When AlCuNiSr (space group R3m) is calculated with r2SCAN, the ΔEf is -0.30 eV atom⁻¹.
We ran PBEsol on wurtzite indium bismuthide and found that its ΔEf is 0.07 eV atom⁻¹.